Calculated properties

| Compound | Symmetry | System | Functional | Remark | Result |
|---|---|---|---|---|---|
| NH$_2$/NH-terminated β-Si$_3$N$_4$(0001) (6.0 and 6.0 nm⁻², respectively) | - | reaction N-SiH(NH2)2* + NH3 → N-Si(NH2)3* + H2 (co-reactant's ligand exchange; following N-H* + SiH2Cl2 → N-SiH2Cl* + HCl and then N-SiH2Cl* + NH3 → N-SiH2(NH2)* + HCl and then N-SiH2(NH2)* + NH3 → N-SiH(NH2)2* + H2; the grafted Si is bonded to one NH of the surface), 1.50 nm² cell | transition-state theory on r²SCAN+rVV10 | this method missed its lab check on barriers; a higher saddle may lie on the way | log10 of the first-order rate constant in s⁻¹ for barrier crossing from the adsorbed state at 300 °C -2.7; log10 of the first-order rate constant in s⁻¹ for barrier crossing from the adsorbed state at 400 °C -0.7 |
| ordered Hf$_{0.5}$Zr$_{0.5}$O$_2$ | Pc | complex formed by Ga incorporated on the Hf sublattice and an O vacancy, polar orthorhombic phase, Hf and Zr in alternate (001) planes, charge 0, spin 1/2, on the O site with 2 Hf and 1 Zr at a mean 2.11 Å, about C1 symmetry, nucleus: Zr with 6 O at 2.01 to 2.19 Å, 3.98 Å from the atom with the most spin | HSE06 | this charge is never the stable one | C$_Q$(⁹¹Zr) -73.7 MHz; nuclear quadrupole coupling asymmetry η 0.19; atomic spin population (Voronoi partitioning) 0.069 electrons; net s-electron spin within the atom's projector augmented-wave sphere 0.005 electrons; site-projected net spin of p character (PAW sphere) 0.002 electrons; d-projected spin magnetization within the atom's PAW sphere 0.021 electrons |
| amorphous multicomponent oxide with In, Ga and Zn cations in a mole ratio of 10:1:1 | - | Ga atom (bonded to 4 O at 1.83 to 1.87 Å), defect-free, quenched sample 7 | r²SCAN | such values missed their lab check; a learned potential made the glass | ⁷¹Ga quadrupole coupling C_Q (eQV_zz/h) -10.7 MHz; asymmetry parameter of the nuclear quadrupole interaction 0.47 |
| vitreous Si$_4$O$_5$N$_2$ | - | reaction Si-N + H2 → Si-H + H-N of one molecule with one Si-N bond, at one 1.84 Å bond picked for a low transition state and for a low product, with the attacked Si bonded to 3 O and 1 N, and the leaving N to 3 Si at angles of 110° and 142° to the bond, before the molecule comes | r²SCAN+rVV10 | a learned potential made the glass | net atomic charge on the attacked Si (Bader) 3.19 e; partial charge (Bader) on the leaving N -2.26 e |
| the reaction MoH2Cp2* → MoHCp2* + H* on Si-terminated Mo5Si3(110) | - | - | rev-vdW-DF2 | this method puts whole depositions too far uphill | reaction energy E$_{rxn}$, non-interacting separate adsorbates -0.84 eV |
| bare Ni(111) slab | - | C atom (in C2H6N; bonded to 3 H and N; one of 2 alike) of the adsorbed product of the step Ti(NMe2)4 → Ti(NMe2)3* + NMe2*, coverage 1.20 per nm² | r²SCAN on r²SCAN+rVV10 geometries | the product may have lower forms | Bader effective charge of carbon in the ground state 0.34 e; net Bader charge of the core-ionized carbon atom, core-hole charge included -0.77 e; Bader electron gain ΔN of the adsorbate in response to core ionization (overestimates the transferred charge) 0.61; range of initial-state C 1s core-level shifts among like atoms (max − min) 0.32 eV |
| amorphous In-Zn oxide (In:Zn = 1:2) | - | Zn atom (neighbours O at 1.93, 1.96 and 2.00 Å; nearest metal Zn at 2.86 Å; 1.95 Å from the defect) at an O vacancy with one H 3.9 Å away (charge 0; as H on metal; the missing O was bonded to 1 In and 3 Zn; the metals nearest to the vacant site are In at 1.9 Å, Zn at 1.9 Å, In at 2.4 Å, In at 2.6 Å and Zn at 3.2 Å) | HSE06 on r²SCAN geometries | a learned potential made the glass; it may ionize in a larger cell; this form is never the stable one in HSE06 | s-channel spin population in the atom's projector augmented-wave sphere 0.047 electrons; spin-up minus spin-down p occupancy of the atom's PAW sphere 0.042 electrons; d spin density integrated over the atom's PAW sphere 0.002 electrons |
| interstitial H in amorphous In-Sc oxide (In:Sc = 5:1) | - | - | HSE06 (relaxed in HSE06) | a learned potential made the glass; not checked against measurements; the RPA puts such levels lower in energy | site-to-site standard deviation of the charge transition level ε(+1/-1) with the -1 state restricted to the hydride 0.17 eV |
| Si$_{0.5}$Ge$_{0.5}$(100)-2×1 passivated with one hydrogen atom per dimer atom | - | recoil ejection of SiH from the surface, kick along the outward normal to the group SiH as a whole, which has 2 Si-Ge and 1 Si-Si bonds to the surface and whose Si lies 1.50 Å below the highest atom, 1.22 nm² cell at 0 K | r²SCAN | not checked against measurements | frozen-fragment dissociation energy for loss of neutral SiH 6.76 eV |
| hexagonal C1 Si1 | P6$_3$mc | N_i at the C-terminated core of the 90° Shockley partial of a basal-plane dislocation, 4H polytype, Burgers vector 1/3⟨1-100⟩, line along ⟨11-20⟩, glide plane (0001), core structure: glide set, with the single-period reconstruction, one defect per 12.3 Å of line | HSE06 on r²SCAN geometries | not checked against measurements | equilibrium charge state q at the dislocation core for E$_F$ = E$_{VBM}$ + E$_g$/2 1 e; stable q (bulk site, E$_F$ − E$_V$ = E$_g$/2) 0.00 e; ε(+1/0) − E$_{VBM}$,bulk at the core 1.96 eV; ε(0/-1) − E$_{VBM}$,bulk at the core 2.57 eV; charge transition level ε(+3/+1) in the bulk, relative to the VBM 0.67 eV; charge transition level ε(+1/0) in the bulk, relative to the VBM 0.96 eV |
| bare Cu(100) | - | ordered monolayer of the alcohol C18H38O (R-OH → RO* + ½ H2, R = octadecyl), 5.26 molecules per nm², 2 per cell | rev-vdW-DF2 | this kind of calculation missed its lab check; such tilts were far too large | mean polar angle of the tail axes w.r.t. the surface normal 28 degrees |
| polar o-phase (Pca21) ZrO$_2$ containing uncompensated O vacancies at a site concentration of 1.56% | - | (111) film at -2% biaxial strain, Zr32O63 cell, uniform polarization reversal with the polar and spacer layers swapping roles | LDA | not checked against measurements | ferroelectric switching energy barrier 31.3 meV per formula unit; reaction energy of polarization switching, E$_{final}$ − E$_{initial}$, without dopant rearrangement 6.0 meV per formula unit; spontaneous polarization P$_s$ (half the switched charge along c) 61.5 μC cm⁻² |